a-InGaO (In:Ga = 1:1), O atom (neighbours Ga at 1.83 Å (which has 3 O), In at 2.10 Å (6 O), In at 2.45 Å (6 O); 2.99 Å from the defect) at an O vacancy (charge +1; the missing O was bonded to 1 In and 2 Ga; nearest metals Ga at 1.6 Å, In at 2.1 Å, Ga at 2.8 Å, In at 3.4 Å and Ga at 3.5 Å) by r²SCAN (remark: a learned potential made the glass) => s-orbital spin population in the atom's PAW sphere 0.004 electrons, p contribution to the atom's net spin in its projector augmented-wave (PAW) sphere 0.079 electrons
a-HfO2 with F coverage of 6.7 nm⁻², surface Hf atom (bonded to 5 O and F, and to Cl of the adsorbate; 3.4 Å below the adsorbate-free surface's top heavy atom) beside intact adsorbed TaCl5, coverage 0.84 per nm² by HSE06 ΔSCF on r²SCAN+rVV10 geometries (remark: its lab check passed, but had no case like this; one small patch, and a learned potential made the glass; the surface is metastable, as it has a lower form; less sure for a transition metal in a compound) => Hf 4f7/2 binding energy shift relative to the substrate peak 0.56 eV
Ca/W co-substituted Pca2₁ HfO2 (Ca on 6.25% of cation sites, W on 6.25% of cation sites), stress-free, one quasi-random Hf28Ca2W2O64 cell, single domain, axis 1 the long one and 3 along the polarization as counted from fluorite by HSE (remark: not checked against measurements) => elastic stiffness C44 90 GPa, elastic stiffness C55 78 GPa, elastic stiffness C66 119 GPa
gas-phase protolysis Ru(CH3)Cp(CO)2 + HI → Ru(CH3)I(CO)2 + CpH by ωB97M-V//ωB97X-D3(BJ) (remark: this method missed its lab check on activation energies) => activation enthalpy at 298 K relative to the separated reactants on the singlet surface 110.7 kJ/mol
In_Al defect in the topmost plane of the Al-terminated (100) surface of NiAl by r²SCAN+rVV10 on rescaled rev-vdW-DF2 geometries (remark: the same calculation in rev-vdW-DF2 missed its lab check on pure metals; the clean slab may be magnetic; run without spin, though it may be magnetic) => substitutional impurity formation energy (μ_In set by gaseous InH3 minus 3/2 H2, μ_Al by bulk solid Al) -1.92 eV
elementary step SiH3Cl* → SiH3* + Cl* on NiSi(111) (Ni/Si termination, PF3 precoverage 2.6 nm⁻²), 1.16 nm² cell by harmonic transition-state theory on optB88-vdW//rev-vdW-DF2 (remark: the same calculation in rev-vdW-DF2 missed its lab check on clean surfaces' barriers; any barrier to entering the layer is left out) => log₁₀ of the reaction probability per gas-surface collision at 300 °C, without blocking by the layer -5.4
structurally rearranged NH2- and NH-functionalized amorphous Si3N4 that has adsorbed 1.7 HF molecules per square nanometer, removal of one surface atom as NH3(g), 1.16 nm² cell by HSE06//r²SCAN+rVV10 (remark: not checked against measurements; a rebuilt layer, which a real surface needn't reach; an upper bound; one patch of a glass that a learned potential made; the starting surface has a lower form) => minimum removal energy over the sites sampled, any ligands coming from the surface 1.40 eV
aqueous reaction of H3PO4 with the Ga-silicate model cluster [Ga(OH)3-OSi(OH)3]⁻ to break the Ga-O bond, 3 further explicit waters, etchant at 1 mol/L, a path on which the metal first binds the new group by r²SCAN-D4/SMD//B3LYP-D4 (remark: this method missed its lab check; the change with temperature is unreliable; the metal has fewer neighbors than in many solids, so may react far more easily than its film; the metal may hold too few waters; ωB97M-V's barriers on metals are below measured ones; forms with a further bridge, which can be much lower, were left out) => log10 of the Eyring rate constant per bond (s⁻¹) at 80 °C and 1 M etchant 7.4, log10 of the Eyring rate constant per bond (s⁻¹) at 160 °C and 1 M etchant 8.3
CH2CHCHC* → CHCHCHC* + H* on Rh(100) by optB88-vdW//rev-vdW-DF2 (remark: the same calculation in rev-vdW-DF2 missed its lab check) => forward barrier Ea,fwd, referenced to the adsorbed reactant 0.41 eV
sphalerite ZnTe, (v_Te–H_i) defect complex, charge +1, C2v symmetry, local vibrational mode: the 4th highest of 4 found about its light atoms, mostly of atoms other than the defect's H, in a phonon gap by r²SCAN (remark: its lab check passed, but had no case like this) => ω_harm 155 cm⁻¹
Ni5Al3 (Cmmm, No. 65), O at a vacancy of Ni near Ni on Al's site, replacing one 4j Al atom, with the a axis shorter than b by r²SCAN (remark: not checked against measurements; probably only metastable against splitting into two defects) => formation energy relative to that of off-center O on Al's site, at the 4j Al site -0.49 eV
an O vacancy in amorphous In-Ga-Zn oxide (In:Ga:Zn = 2:3:1), 174-atom sample no. 4 by HISS + transition-state theory with r²SCAN prefactors (remark: a learned potential made the glass; not checked against measurements; corrected for the glass's own relaxation) => log10 diffusion coefficient (cm²/s) of the defect with charge +2 at T = 100 °C -19.0, log10 diffusion coefficient (cm²/s) of the defect with charge +2 at T = 200 °C -15.3, log10 diffusion coefficient (cm²/s) of the defect with charge +2 at T = 300 °C -12.8, log10 diffusion coefficient (cm²/s) of the defect with charge +2 at T = 400 °C -11.0
a-InZnO (In:Zn = 1:3), Zn atom (bonded to 4 O at 1.89 to 2.05 Å), defect-free, quenched sample 7 by HSE06 on r²SCAN geometries (remark: such values missed their lab check; a learned potential made the glass) => zinc-67 quadrupolar coupling C_Q -23.7 MHz
hafnon (HfSiO4), (P_Si–v_Hf) defect complex, charge 0, spin 1/2, about C1 symmetry, nucleus: Hf with 8 O at 2.10 to 2.27 Å, 4.55 Å from the atom with the most spin by DD-PBE0 on HSE06 geometries (remark: this charge is never the stable one) => Voronoi atomic spin population ρ -0.001 electrons
ordered Hf0.5Zr0.5O2 (Pc, No. 7), O_i, net spin 0 μB at charge +2 and 1 μB at charge +1, in a metastable form at charge +1 by HSE (remark: one charge is never the lowest (negative U); the host also self-traps holes; such energies were too low in their lab check) => Franck-Condon photoionization energy for hole release from charge +2 5.23 eV
indium-doped wurtzite GaN (8.33% of cation sites), (0001) film at 0% biaxial strain, one quasi-random Ga44In4N48 cell, lowest unconstrained path found for polarization reversal in 48 formula units by HSE06 on r²SCAN+rVV10 geometries (remark: not checked against measurements) => barrier height for polarization switching 110.5 meV per formula unit
Ta-doped cubic SrTiO3 (Pm-3m) with 12.5% of the Ti sites substituted (2.1×10²¹ cm⁻³), periodic array of neutral dopants, at the undoped r2SCAN lattice, no spin-orbit coupling by HSE06 on r²SCAN geometries (remark: not checked against measurements; forms that distort the whole host were lower) => mean energy of the minority-spin Ta d level in the conduction band relative to the VBM 6.37 eV, onset of the minority-spin Ta d-derived conduction-band states above the VBM 6.34 eV, upper edge of the minority-spin Ta d resonance in the conduction band relative to the VBM 6.37 eV, occupied fraction of the Ta d-derived minority-spin level inside the conduction band 0.0 %, fraction on the tantalum atom of the minority-spin Ta d level in the conduction band 53 %
O vacancy next to 2 substitutional N on 2 neighboring O sites, near the interface of amorphous SiO2 on amorphous InGaZnO4, 0.3 Å into the amorphous SiO2 from interface 1 by HSE (remark: one site in one model; involves a charge at which two N have bonded as N2 or its anion) => net spin magnetic moment in charge state +6 0.00 μB
Cr-substituted GaN in the rocksalt structure (Cr cation-site fraction 25%), stress-free, one quasi-random Ga36Cr12N48 cell by HSE06 on r²SCAN+rVV10 geometries (remark: the same calculation in r2SCAN+rVV10 missed its lab check; a structure has almost no gap, so the k-mesh may be too coarse; an electronic state is unsure) => ΔE vs. wurtzite (B4) 358.3 meV per formula unit
single Pb atom on unsupported 1H-phase MoTe2 monolayer with one Mo atom removed, at its deepest site by r²SCAN+rVV10 => vertical distance from the sheet midplane 0.00 Å, Pb Bader charge 0.67 e, Pb magnetic moment (Hirshfeld) 0.00 μB, net spin moment 2 μB, closest Pb–Te distance 2.98 Å
am-InGaZnO4, In atom (bonded to 5 O; 3.75 Å from the defect) at interstitial H (charge -1; as H on metal; nearest metals In at 1.8 Å, In at 2.2 Å, Zn at 2.4 Å, Ga at 3.1 Å and Ga at 3.3 Å) by LAK on r²SCAN geometries (remark: such values missed their lab check, which had only other elements; a learned potential made the glass; usually not the lowest form at this charge; includes a lasting rearrangement of the glass) => ¹¹⁵In quadrupolar coupling constant C_Q 237 MHz
amorphous In-Ga-Zn-O (In:Ga:Zn = 3:2:1), O atom (bonded to 2 In and 2 Ga; 3.66 Å from the defect) at an O vacancy (charge 0; the missing O was bonded to 3 In and 1 Ga; nearest metals Ga at 1.6 Å, In at 2.0 Å, In at 2.6 Å, In at 2.6 Å and In at 3.6 Å) by r²SCAN (remark: not checked against measurements; a learned potential made the glass; with the core hole its sign may differ) => initial-state O 1s core-level shift (CLS) from the mean O binding energy in the defect-free film 0.21 eV, defect-induced initial-state shift in the O 1s binding energy of the same atom 0.09 eV
a-InZnO (In:Zn = 2:1), O atom (bonded to 2 In and 2 Zn; 2.80 Å from the defect) at an O vacancy holding one H (charge -1; as H on metal; the missing O was bonded to 2 In and 2 Zn; nearest metals Zn at 1.8 Å, In at 1.8 Å, Zn at 2.3 Å, In at 2.3 Å and Zn at 3.3 Å) by r²SCAN (remark: not checked against measurements; a learned potential made the glass; the structure isn't a minimum in HSE06; it may ionize in a larger cell; metals trap two of the electrons, and in HSE06 such forms are almost never as stable as charge +1; without the cell's charged background, about 0.2 eV higher per unit of positive charge; with the core hole its sign may differ) => initial-state O 1s core-level shift (CLS) from the mean O binding energy in the defect-free film 0.28 eV, defect-induced initial-state shift in the O 1s binding energy of the same atom 0.02 eV
clean (110) surface of tungsten, Cl atom (bonded to 3 W of the surface) of the adsorbed product of the step BCl3 → BCl2* + Cl*, coverage 0.88 per nm² by r²SCAN on r²SCAN+rVV10 geometries (remark: the product may have lower forms) => Bader atomic charge q(Cl) in the electronic ground state -0.64 e, Bader charge of Cl with the core hole (hole charge included) -0.13 e, core-hole-induced increase in the adsorbate's Bader electron count (overestimates CT) 0.53